Calculated properties

According to DFT (PBEsol), monoclinic Pb3PSb [P2, No. 3] (P2 ordering) has a mean atomic volume of 34 Å³/atom. At the DFT (PBEsol) level, orthorhombic ordered NbAs0.5P0.5 [Imm2, No. 44] (-1% biaxial strain parallel to (100)) (remark: doubtful: the k-mesh, or the interpolation on it, may be too coarse) shows a mean magnitude of the group velocity on the Fermi surface of 3.122 10⁵ m/s. According to DFT (PBE), 2H-SiC [P63mc] (-1% uniaxial strain along [0001]) has an a-axis lattice constant of 3.094 Å, a unit-cell parameter c of 5.023 Å, a crystallographic density Dx of 3.197 g/cm^3, a mean nearest-neighbour distance of 1.890 Å, a shortest C nearest-neighbour distance of 1.890 Å and a longest C–neighbour distance in the first coordination sphere of 1.894 Å. In experiments on unstrained SiC (2H wurtzite, P63mc), the density is 3.2 g/cm³ (single crystal, X-ray density, X-ray diffraction). In experiments on unstrained SiC (α, hexagonal, P63mc), a = 3.082, c = 5.039 Å. At the DFT (PBEsol) level, Y3In2Al3N8 [Cm] shows a crystallographic density Dx of 6.096 g/cm^3, a mean nearest-neighbour distance of 2.171 Å, an a-axis lattice constant of 21.05 Å, a lattice parameter b of 3.204 Å, a unit-cell parameter c of 5.597 Å and a cell angle beta (conventional cell) of 95.79 deg. According to DFT (PBE), Fe2TeO6 [P42/mnm] (spins ferromagnetic) has a theoretical band gap of 0.0 eV. At the r2SCAN meta-GGA level, monoclinic HfMo2N3 [C2/m, No. 12] (-0.8% [010] uniaxial strain) shows a longest Hf–neighbour distance in the first coordination sphere of 2.275 Å and a mean lateral strain ε_lat of 0.189 %. At the DFT (PBEsol) level, TaNbCN [R3m] (+1% biaxial strain in the (0001) plane) shows a mean atomic volume of 11 Å³/atom. According to vdW-DF-cx, tetragonal ZrPCl [P-4m2, No. 115] (at a pressure of 0.5 GPa) has a hole effective mass mh* harmonically averaged over directions of 1.001 m0.